At the r²SCAN+SOC level, free carriers (electrons) in GaSe2 (P1) (remark: The undoped crystal's own electrons and holes change the coefficient by 10 μV/K or more up to 10¹⁸ per cm³ at 900 K, and the second set's often at heavier doping and lower temperature too. Those values hang on the gap, and on giving electrons and holes the same relaxation time. r2SCAN usually makes a gap too narrow. HSE06 gives these bands a gap of 1.57 eV) shows a thermoelectric power (TEP) at 900 K with doping of 1e+18 per cubic centimetre of -637 uV/K, a thermoelectric power (TEP) at 900 K with doping of 1e+19 per cubic centimetre of -479 uV/K, a thermoelectric power (TEP) at 900 K with doping of 1e+20 per cubic centimetre of -287 uV/K and a thermoelectric power (TEP) at 900 K with doping of 1e+21 per cubic centimetre of -126 uV/K. At the HSE06+SOC level, hole transport in KNaS (Pnma) shows a thermoelectric power (TEP) at 900 K with doping of 1e+18 per cubic centimetre of 826 uV/K, a thermoelectric power (TEP) at 900 K with doping of 1e+19 per cubic centimetre of 627 uV/K, a thermoelectric power (TEP) at 900 K with doping of 1e+20 per cubic centimetre of 430 uV/K and a thermoelectric power (TEP) at 900 K with doping of 1e+21 per cubic centimetre of 238 uV/K. According to r²SCAN+SOC, hole transport in C10H8AgClN2 (C2/c) has a thermoelectric power (TEP) at 900 K with doping of 1e+18 per cubic centimetre of 763 uV/K, a thermoelectric power (TEP) at 900 K with doping of 1e+19 per cubic centimetre of 566 uV/K, a thermoelectric power (TEP) at 900 K with doping of 1e+20 per cubic centimetre of 366 uV/K and a thermoelectric power (TEP) at 900 K with doping of 1e+21 per cubic centimetre of 160 uV/K. According to HSE06+SOC, free carriers (electrons) in SrCuTeF (P4/nmm) has a thermoelectric power (TEP) at 900 K with doping of 1e+18 per cubic centimetre of -571 uV/K, a thermoelectric power (TEP) at 900 K with doping of 1e+19 per cubic centimetre of -376 uV/K, a thermoelectric power (TEP) at 900 K with doping of 1e+20 per cubic centimetre of -207 uV/K and a thermoelectric power (TEP) at 900 K with doping of 1e+21 per cubic centimetre of -118 uV/K. At the HSE06+SOC level, electrons in ZnSnP2 (P-4m2) shows a thermoelectric power (TEP) at 900 K with doping of 1e+18 per cubic centimetre of -520 uV/K, a thermoelectric power (TEP) at 900 K with doping of 1e+19 per cubic centimetre of -326 uV/K and a thermoelectric power (TEP) at 900 K with doping of 1e+20 per cubic centimetre of -157 uV/K. According to r²SCAN+SOC, electrons in hexagonal Sb2Te (P-3m1) (remark: The undoped crystal's own electrons and holes change the coefficient by 10 μV/K or more up to 10¹⁹ per cm³ at 300 K, up to 10²⁰ at 600 K and up to 10²⁰ at 900 K, and the second set's often at heavier doping and lower temperature too. Those values, of which some even have their sign reversed, hang on the gap, and on giving electrons and holes the same relaxation time. r2SCAN usually makes a gap too narrow) has a thermoelectric power (TEP) at 900 K with doping of 1e+18 per cubic centimetre of -8 uV/K, a thermoelectric power (TEP) at 900 K with doping of 1e+19 per cubic centimetre of -16 uV/K, a thermoelectric power (TEP) at 900 K with doping of 1e+20 per cubic centimetre of -85 uV/K and a thermoelectric power (TEP) at 900 K with doping of 1e+21 per cubic centimetre of -108 uV/K. At the r²SCAN+SOC level, free carriers (electrons) in Cu2CdSnSe2S2 (Fmm2) (remark: The undoped crystal's own electrons and holes change the coefficient by 10 μV/K or more up to 10¹⁸ per cm³ at 600 K and up to 10¹⁹ at 900 K, and the second set's often at heavier doping and lower temperature too. Those values hang on the gap, and on giving electrons and holes the same relaxation time. r2SCAN usually makes a gap too narrow. HSE06 gives these bands a gap of 0.82 eV) shows a thermoelectric power (TEP) at 900 K with doping of 1e+18 per cubic centimetre of -87 uV/K, a thermoelectric power (TEP) at 900 K with doping of 1e+19 per cubic centimetre of -115 uV/K and a thermoelectric power (TEP) at 900 K with doping of 1e+20 per cubic centimetre of -99 uV/K. At the HSE06+SOC level, free carriers (electrons) in K2SbF5 (Cmcm) shows a thermoelectric power (TEP) at 900 K with doping of 1e+18 per cubic centimetre of -745 uV/K, a thermoelectric power (TEP) at 900 K with doping of 1e+19 per cubic centimetre of -547 uV/K, a thermoelectric power (TEP) at 900 K with doping of 1e+20 per cubic centimetre of -352 uV/K and a thermoelectric power (TEP) at 900 K with doping of 1e+21 per cubic centimetre of -178 uV/K. At the HSE06+SOC level, hole transport in LiBeN (P21/c) shows a thermoelectric power (TEP) at 900 K with doping of 1e+18 per cubic centimetre of 788 uV/K, a thermoelectric power (TEP) at 900 K with doping of 1e+19 per cubic centimetre of 590 uV/K, a thermoelectric power (TEP) at 900 K with doping of 1e+20 per cubic centimetre of 393 uV/K and a thermoelectric power (TEP) at 900 K with doping of 1e+21 per cubic centimetre of 204 uV/K. According to HSE06+SOC, hole transport in Ge5Se4S (C2/m) has a thermoelectric power (TEP) at 900 K with doping of 1e+18 per cubic centimetre of 76 uV/K, a thermoelectric power (TEP) at 900 K with doping of 1e+19 per cubic centimetre of 151 uV/K and a thermoelectric power (TEP) at 900 K with doping of 1e+20 per cubic centimetre of 133 uV/K. According to HSE06+SOC, free carriers (electrons) in cubic CsCdCl3 (Pm-3m) has a thermoelectric power (TEP) at 900 K with doping of 1e+18 per cubic centimetre of -468 uV/K, a thermoelectric power (TEP) at 900 K with doping of 1e+19 per cubic centimetre of -274 uV/K and a thermoelectric power (TEP) at 900 K with doping of 1e+20 per cubic centimetre of -107 uV/K. At the HSE06+SOC level, free carriers (electrons) in BiPtSbO6 (P-31c) shows a thermoelectric power (TEP) at 900 K with doping of 1e+18 per cubic centimetre of -737 uV/K, a thermoelectric power (TEP) at 900 K with doping of 1e+19 per cubic centimetre of -539 uV/K, a thermoelectric power (TEP) at 900 K with doping of 1e+20 per cubic centimetre of -341 uV/K and a thermoelectric power (TEP) at 900 K with doping of 1e+21 per cubic centimetre of -145 uV/K. According to HSE06+SOC, electrons in Ca3LaP2N (Immm) has a thermoelectric power (TEP) at 900 K with doping of 1e+18 per cubic centimetre of -542 uV/K, a thermoelectric power (TEP) at 900 K with doping of 1e+19 per cubic centimetre of -346 uV/K, a thermoelectric power (TEP) at 900 K with doping of 1e+20 per cubic centimetre of -167 uV/K and a thermoelectric power (TEP) at 900 K with doping of 1e+21 per cubic centimetre of -84 uV/K. According to r²SCAN+SOC, hole transport in Ag3ZrF7 (Cm) (remark: The holes are so heavy that they may hop rather than move in bands, which the calculation assumes) has a thermoelectric power (TEP) at 900 K with doping of 1e+18 per cubic centimetre of 868 uV/K, a thermoelectric power (TEP) at 900 K with doping of 1e+19 per cubic centimetre of 670 uV/K, a thermoelectric power (TEP) at 900 K with doping of 1e+20 per cubic centimetre of 472 uV/K and a thermoelectric power (TEP) at 900 K with doping of 1e+21 per cubic centimetre of 272 uV/K. According to HSE06+SOC, free carriers (electrons) in LiSO3F (C2/m) has a thermoelectric power (TEP) at 900 K with doping of 1e+18 per cubic centimetre of -577 uV/K, a thermoelectric power (TEP) at 900 K with doping of 1e+19 per cubic centimetre of -380 uV/K and a thermoelectric power (TEP) at 900 K with doping of 1e+20 per cubic centimetre of -192 uV/K. According to HSE06+SOC, free carriers (electrons) in CaMgGe (Pnma) has a thermoelectric power (TEP) at 900 K with doping of 1e+18 per cubic centimetre of -39 uV/K, a thermoelectric power (TEP) at 900 K with doping of 1e+19 per cubic centimetre of -124 uV/K, a thermoelectric power (TEP) at 900 K with doping of 1e+20 per cubic centimetre of -269 uV/K and a thermoelectric power (TEP) at 900 K with doping of 1e+21 per cubic centimetre of -127 uV/K. At the r²SCAN+SOC level, free carriers (electrons) in Ca2PdF6 (Cmce) (remark: The electrons are so heavy that they may hop rather than move in bands, which the calculation assumes) shows a thermoelectric power (TEP) at 900 K with doping of 1e+18 per cubic centimetre of -833 uV/K, a thermoelectric power (TEP) at 900 K with doping of 1e+19 per cubic centimetre of -639 uV/K, a thermoelectric power (TEP) at 900 K with doping of 1e+20 per cubic centimetre of -440 uV/K and a thermoelectric power (TEP) at 900 K with doping of 1e+21 per cubic centimetre of -237 uV/K. According to r²SCAN+SOC, holes in RbSrCl3 (Pnma) (remark: The holes are so heavy that they may hop rather than move in bands, which the calculation assumes) has a thermoelectric power (TEP) at 900 K with doping of 1e+18 per cubic centimetre of 920 uV/K, a thermoelectric power (TEP) at 900 K with doping of 1e+19 per cubic centimetre of 722 uV/K, a thermoelectric power (TEP) at 900 K with doping of 1e+20 per cubic centimetre of 524 uV/K and a thermoelectric power (TEP) at 900 K with doping of 1e+21 per cubic centimetre of 328 uV/K. At the r²SCAN+SOC level, hole transport in K3BaCu7S6 (C2/m) (remark: The undoped crystal's own electrons and holes change the coefficient by 10 μV/K or more up to 10¹⁸ per cm³ at 300 K, up to 10¹⁹ at 600 K and up to 10²⁰ at 900 K, and the second set's often at heavier doping and lower temperature too. Those values, of which some even have their sign reversed, hang on the gap, and on giving electrons and holes the same relaxation time. r2SCAN usually makes a gap too narrow. HSE06 gives these bands a gap of 1.12 eV) shows a thermoelectric power (TEP) at 900 K with doping of 1e+18 per cubic centimetre of -102 uV/K, a thermoelectric power (TEP) at 900 K with doping of 1e+19 per cubic centimetre of -58 uV/K, a thermoelectric power (TEP) at 900 K with doping of 1e+20 per cubic centimetre of 210 uV/K and a thermoelectric power (TEP) at 900 K with doping of 1e+21 per cubic centimetre of 121 uV/K. At the HSE06+SOC level, electrons in PtSnSe4 (C2/m) shows a thermoelectric power (TEP) at 900 K with doping of 1e+18 per cubic centimetre of -623 uV/K, a thermoelectric power (TEP) at 900 K with doping of 1e+19 per cubic centimetre of -539 uV/K, a thermoelectric power (TEP) at 900 K with doping of 1e+20 per cubic centimetre of -346 uV/K and a thermoelectric power (TEP) at 900 K with doping of 1e+21 per cubic centimetre of -166 uV/K. At the r²SCAN+SOC level, holes in HfZrSeS5 (Pm) (remark: The undoped crystal's own electrons and holes change the coefficient by 10 μV/K or more up to 10¹⁸ per cm³ at 900 K, and the second set's often at heavier doping and lower temperature too. Those values hang on the gap, and on giving electrons and holes the same relaxation time. r2SCAN usually makes a gap too narrow. HSE06 gives these bands a gap of 1.76 eV) shows a thermoelectric power (TEP) at 900 K with doping of 1e+18 per cubic centimetre of 675 uV/K, a thermoelectric power (TEP) at 900 K with doping of 1e+19 per cubic centimetre of 518 uV/K, a thermoelectric power (TEP) at 900 K with doping of 1e+20 per cubic centimetre of 321 uV/K and a thermoelectric power (TEP) at 900 K with doping of 1e+21 per cubic centimetre of 139 uV/K. At the r²SCAN+SOC level, hole transport in BaH2SiP4O14 (P-1) (remark: The holes are so heavy that they may hop rather than move in bands, which the calculation assumes) shows a thermoelectric power (TEP) at 900 K with doping of 1e+18 per cubic centimetre of 835 uV/K, a thermoelectric power (TEP) at 900 K with doping of 1e+19 per cubic centimetre of 636 uV/K, a thermoelectric power (TEP) at 900 K with doping of 1e+20 per cubic centimetre of 438 uV/K and a thermoelectric power (TEP) at 900 K with doping of 1e+21 per cubic centimetre of 239 uV/K. According to r²SCAN+SOC, free carriers (electrons) in BaVO3Cl (Pnma) has a thermoelectric power (TEP) at 900 K with doping of 1e+18 per cubic centimetre of -760 uV/K, a thermoelectric power (TEP) at 900 K with doping of 1e+19 per cubic centimetre of -562 uV/K, a thermoelectric power (TEP) at 900 K with doping of 1e+20 per cubic centimetre of -363 uV/K and a thermoelectric power (TEP) at 900 K with doping of 1e+21 per cubic centimetre of -164 uV/K. At the HSE06+SOC level, hole transport in Nb2Ru3Si2 (R3m) shows a thermoelectric power (TEP) at 900 K with doping of 1e+18 per cubic centimetre of -85 uV/K, a thermoelectric power (TEP) at 900 K with doping of 1e+19 per cubic centimetre of 414 uV/K, a thermoelectric power (TEP) at 900 K with doping of 1e+20 per cubic centimetre of 345 uV/K and a thermoelectric power (TEP) at 900 K with doping of 1e+21 per cubic centimetre of 182 uV/K. At the r²SCAN+SOC level, electrons in Ba3Hf2O5S2 (I4/mmm) shows a thermoelectric power (TEP) at 900 K with doping of 1e+18 per cubic centimetre of -679 uV/K, a thermoelectric power (TEP) at 900 K with doping of 1e+19 per cubic centimetre of -481 uV/K, a thermoelectric power (TEP) at 900 K with doping of 1e+20 per cubic centimetre of -286 uV/K and a thermoelectric power (TEP) at 900 K with doping of 1e+21 per cubic centimetre of -122 uV/K. According to HSE06+SOC, free carriers (electrons) in KBe2B3O7 (C2/c) has a thermoelectric power (TEP) at 900 K with doping of 1e+18 per cubic centimetre of -566 uV/K, a thermoelectric power (TEP) at 900 K with doping of 1e+19 per cubic centimetre of -369 uV/K and a thermoelectric power (TEP) at 900 K with doping of 1e+20 per cubic centimetre of -182 uV/K. According to HSE06+SOC, hole transport in CLYC (Cs2LiYCl6) has a thermoelectric power (TEP) at 900 K with doping of 1e+18 per cubic centimetre of 828 uV/K, a thermoelectric power (TEP) at 900 K with doping of 1e+19 per cubic centimetre of 630 uV/K, a thermoelectric power (TEP) at 900 K with doping of 1e+20 per cubic centimetre of 431 uV/K and a thermoelectric power (TEP) at 900 K with doping of 1e+21 per cubic centimetre of 234 uV/K. According to r²SCAN+SOC, holes in BaZnSn2F8 (P-1) has a thermoelectric power (TEP) at 900 K with doping of 1e+18 per cubic centimetre of 756 uV/K, a thermoelectric power (TEP) at 900 K with doping of 1e+19 per cubic centimetre of 558 uV/K, a thermoelectric power (TEP) at 900 K with doping of 1e+20 per cubic centimetre of 360 uV/K and a thermoelectric power (TEP) at 900 K with doping of 1e+21 per cubic centimetre of 162 uV/K. According to r²SCAN+SOC, holes in SrCa8Sb6 (R-3) has a thermoelectric power (TEP) at 900 K with doping of 1e+18 per cubic centimetre of 594 uV/K, a thermoelectric power (TEP) at 900 K with doping of 1e+19 per cubic centimetre of 401 uV/K, a thermoelectric power (TEP) at 900 K with doping of 1e+20 per cubic centimetre of 213 uV/K and a thermoelectric power (TEP) at 900 K with doping of 1e+21 per cubic centimetre of 75 uV/K. According to HSE06+SOC, free carriers (electrons) in KMgBi (P4/nmm) has a thermoelectric power (TEP) at 900 K with doping of 1e+18 per cubic centimetre of -221 uV/K and a thermoelectric power (TEP) at 900 K with doping of 1e+19 per cubic centimetre of -148 uV/K. At the HSE06+SOC level, free carriers (electrons) in Ba3Hf2O7 (I4/mmm) shows a thermoelectric power (TEP) at 900 K with doping of 1e+18 per cubic centimetre of -696 uV/K, a thermoelectric power (TEP) at 900 K with doping of 1e+19 per cubic centimetre of -498 uV/K, a thermoelectric power (TEP) at 900 K with doping of 1e+20 per cubic centimetre of -305 uV/K and a thermoelectric power (TEP) at 900 K with doping of 1e+21 per cubic centimetre of -129 uV/K. At the HSE06+SOC level, free carriers (electrons) in Cu2BeGeS4 (I-42m) shows a thermoelectric power (TEP) at 900 K with doping of 1e+18 per cubic centimetre of -630 uV/K, a thermoelectric power (TEP) at 900 K with doping of 1e+19 per cubic centimetre of -433 uV/K, a thermoelectric power (TEP) at 900 K with doping of 1e+20 per cubic centimetre of -243 uV/K and a thermoelectric power (TEP) at 900 K with doping of 1e+21 per cubic centimetre of -96 uV/K.